Crystal & Space group & Functional & Remark & Result \\
\hline
Cu$_3$Ge$_2$Ta$_2$O$_{12}$ & Pn-3 & r2SCAN+U & the magnetic order is undecided & largest atomic moment 0.70 μB; magnetisation 0.00 T; lead of parallel spins over the best other order 0.0 meV per magnetic atom \\
AgHf3Ti8S16 & P-3m1 & r²SCAN & the magnetic order is undecided & largest atomic moment 0.73 μB; magnetisation 0.00 T; size of the spin polarisation at Fermi level 0.00 %; lead of parallel spins over the best other order -1 meV per magnetic atom \\
Pb$_3$Gd$_2$Zr$_3$O$_{12}$ & Im-3m & r²SCAN & the magnetic order is undecided & largest atomic moment 6.85 μB; magnetisation 0.00 T; lead of parallel spins over the best other order -0.3 meV per magnetic atom \\
Sc$_{16}$Pt$_7$Ge$_8$ & Pm & r²SCAN & the magnetic order is undecided & largest atomic moment 0.17 μB; size of the spin polarisation at Fermi level 17 %; lead of parallel spins over the best other order 0.0 meV per magnetic atom \\